DFT results

Formula  Case  Method  Remark  Result
non-crystalline In-Ga oxide of metal composition In:Ga = 1:1  O atom (bonded to 2 In and 2 Ga; 3.98 Å from the defect) at interstitial H (charge -1; as a hydroxyl; nearest metals Ga at 2.3 Å, In at 2.6 Å, In at 2.7 Å, Ga at 2.7 Å and Ga at 2.7 Å)  HSE06 on r²SCAN geometries  such values missed their lab check; a learned potential made the glass; metals trap two of the electrons, and in HSE06 such forms are almost never as stable as charge +1; includes a lasting rearrangement of the glass  ¹⁷O NMR quadrupolar coupling parameter C_Q -1.91 MHz
non-crystalline In-Zn oxide of metal composition In:Zn = 1:5  O atom (bonded to 4 Zn; 3.14 Å from the defect) at interstitial H (charge +1; as a hydroxyl; nearest metals Zn at 2.3 Å, Zn at 2.3 Å, Zn at 2.6 Å, Zn at 2.6 Å and Zn at 2.7 Å)  LAK on r²SCAN geometries  such values missed their lab check; a learned potential made the glass  ¹⁷O NMR quadrupolar coupling parameter C_Q 3.02 MHz
amorphous InGaZnO4 quenched at 270 K/ps  O atom (bonded to 1 Ga and 3 Zn; 3.63 Å from the defect) at an O vacancy with one H 4.0 Å away (charge -1; as H on metal; the missing O was bonded to 2 In and 1 Ga; the metals nearest to the vacant site are Zn at 1.7 Å, In at 2.0 Å, In at 2.5 Å, Zn at 3.0 Å and Ga at 3.5 Å)  LAK on r²SCAN geometries  such values missed their lab check; a learned potential made the glass; it may ionize in a larger cell; metals trap two of the electrons, and in HSE06 such forms are almost never as stable as charge +1  ¹⁷O NMR quadrupolar coupling parameter C_Q -2.78 MHz
non-crystalline Ga-Zn oxide of metal composition Ga:Zn = 1:2  O atom (bonded to 2 Ga and 2 Zn; 3.61 Å from the defect) at an O vacancy holding two H (charge +2; as one H on metal and a hydroxyl; the missing O was bonded to 1 Ga and 3 Zn; nearest metals Ga at 1.7 Å, Zn at 2.3 Å, Zn at 2.8 Å, Zn at 3.0 Å and Zn at 3.4 Å)  LAK on r²SCAN geometries  such values missed their lab check; a learned potential made the glass  ¹⁷O NMR quadrupolar coupling parameter C_Q 1.46 MHz
amorphous indium gallium zinc oxide with an atomic ratio of In:Ga:Zn = 2:1:3  O atom (bonded to 2 In and 2 Zn at 1.88 to 2.16 Å), pristine structure from quench run 6  DFT-r2SCAN  such values missed their lab check; a learned potential made the glass  ¹⁷O NMR quadrupolar coupling parameter C_Q 0.81 MHz; EFG asymmetry parameter η 0.23
non-crystalline In-Zn oxide of metal composition In:Zn = 2:1  O atom (of a hydroxyl; neighbours Zn at 2.06 Å (which has 4 O), In at 2.19 Å (6 O); H at 0.995 Å; 1.0 Å from the defect) at interstitial H (charge -1; as a hydroxyl; nearest metals Zn at 2.4 Å, In at 2.8 Å, In at 2.9 Å, In at 3.0 Å and In at 3.1 Å)  LAK on r²SCAN geometries  such values missed their lab check; a learned potential made the glass; metals trap two of the electrons, and in HSE06 such forms are almost never as stable as charge +1  ¹⁷O NMR quadrupolar coupling parameter C_Q -4.80 MHz; EFG asymmetry parameter η 0.36
non-crystalline Ga-Zn oxide of metal composition Ga:Zn = 1:1  O atom (bonded to 2 Ga and 1 Zn at 1.84 to 1.98 Å), pristine structure from quench run 7  HSE06 on r²SCAN geometries  such values missed their lab check; a learned potential made the glass  ¹⁷O NMR quadrupolar coupling parameter C_Q 5.05 MHz
amorphous indium gallium zinc oxide with an atomic ratio of In:Ga:Zn = 2:1:2  O atom (bonded to 2 In, 1 Ga and 1 Zn; 3.23 Å from the defect) at an O vacancy with one H 3.2 Å away (charge -1; as H on metal; the missing O was bonded to 1 In, 1 Ga and 2 Zn; the metals nearest to the vacant site are Ga at 1.5 Å, In at 1.9 Å, Zn at 2.2 Å, In at 3.0 Å and In at 3.6 Å)  HSE06 on r²SCAN geometries  such values missed their lab check; a learned potential made the glass; metals trap two of the electrons, and in HSE06 such forms are almost never as stable as charge +1  ¹⁷O NMR quadrupolar coupling parameter C_Q 3.36 MHz
non-crystalline Ga-Zn oxide of metal composition Ga:Zn = 1:5  O atom (bonded to 1 Ga and 2 Zn at 1.81 to 1.93 Å), pristine structure from quench run 5  DFT-r2SCAN  such values missed their lab check; a learned potential made the glass  ¹⁷O NMR quadrupolar coupling parameter C_Q 3.96 MHz; EFG asymmetry parameter η 0.42
non-crystalline In-Ga oxide of metal composition In:Ga = 1:2  O atom (bonded to 3 In; 2.54 Å from the defect) at interstitial H (charge -1; as H on metal; nearest metals Ga at 1.8 Å, In at 2.1 Å, In at 2.4 Å, In at 3.3 Å and Ga at 3.5 Å)  DFT-r2SCAN  such values missed their lab check; a learned potential made the glass; usually not the lowest form at this charge; includes a lasting rearrangement of the glass  ¹⁷O NMR quadrupolar coupling parameter C_Q 5.42 MHz; EFG asymmetry parameter η 0.49
amorphous indium gallium zinc oxide with an atomic ratio of In:Ga:Zn = 1:4:1  O atom (bonded to 3 Ga at 1.83 to 1.96 Å), pristine structure from quench run 4  DFT-r2SCAN  such values missed their lab check; a learned potential made the glass  ¹⁷O NMR quadrupolar coupling parameter C_Q 6.46 MHz; EFG asymmetry parameter η 0.26
non-crystalline In-Zn oxide of metal composition In:Zn = 1:3  O atom (bonded to 2 In and 2 Zn at 1.96 to 2.28 Å), pristine structure from quench run 7  HSE06 on r²SCAN geometries  such values missed their lab check; a learned potential made the glass  ¹⁷O NMR quadrupolar coupling parameter C_Q 3.03 MHz